First-principles data

| Formula | Symmetry | Case | Method | Result |
|---|---|---|---|---|
| monoclinic YMoN$_{3}$ | C2/c, no. 15 | neutral vacancy on the N sublattice (V$_{N}$) | r²SCAN | change of the net moment by a vacancy 1 μB |
| trigonal La$_{9}$In$_{3}$O$_{2}$ | P$\bar{3}$m1, no. 164 | - | r²SCAN | density 6.70 g/cm³; energy above competing phases 59 meV/atom; cohesive energy 4.64 eV/atom; states at Fermi level 0.69 per eV per atom |
| orthorhombic Y$_{4}$SbS$_{2}$ | Cmcm, no. 63 | - | r²SCAN+rVV10 | shear modulus 42 GPa; Young's modulus 109 GPa |
| orthorhombic VCr$_{2}$AlB$_{4}$ | Pmmm, no. 47 | - | r²SCAN | net magnetic moment 0.00 μB per atom |